Task: estimate the PBEsol result for Zr at the Σ5 (310)[001] symmetric tilt grain boundary in fcc Rh (one solute atom per 0.91 nm²) (remark: the same calculation in r2SCAN missed its lab check).
Answer: E<sub>seg</sub>,min (from a bulk Rh substitutional site, negative if bound) -1.01 eV